PBE+D3(BJ) run on ZrBr3 (P6_3/mcm, #193), point defect Ti_Zr, doped with 25% titanium finished: unit-cell edge length a = 6.680 Å, c-axis length = 6.137 Å, average distance from the dopant site to its 6 nearest neighbors = 2.618 Å, lattice volume change on a per-atom basis = -1.346 %
DFT (PBE) run on HfTaNbC3 (11-20) (P3m1, #156), 9.5 Å thick film finished: density of states within about 0.2 eV of the Fermi energy = 0.338 states/eV per atom
HSE06@PBE run on zinc-blende AlP (F-43m), (110) surface, 11.7 Å film finished: calculated electronic band gap = 2.01 eV [experiment: bulk AlP (zincblende, F-43m): band gap 2.49 eV (0 K, indirect)]
DFT (PBE) run on ordered GaSe0.5S0.5, nanosheet finished: unit-cell edge length a = 3.731 Å, lattice constant b = 6.445 Å, thickness between the outermost atoms = 4.933 Å
DFT (PBE) run on ordered Sn0.5Ge0.5N (010) (Ima2, #46), 3.9 Å thick film finished: surface energy = 0.96 J m-2
revTPSS run on ordered Si2.5Ge0.5C2 (I-4m2, #119), point defect P_C (site 1 of 2), doped with 12.5% phosphorus finished: density of states within about 0.4 eV of the Fermi energy = 0.159 states/eV per atom
DFT-LDA run on Ga5AlN5P (R3, #146), point defect V_N^{0} (site 3 of 3), 24 atoms/cell (remark: doubtful) finished: net μ_spin per cell = 0.000 μB, largest atomic spin magnetic moment = 0.000 μB
SevenNet-0 (machine-learned potential) run on Au2Cu3Al5 (C2/m) finished: enthalpy of formation = -0.28 eV per atom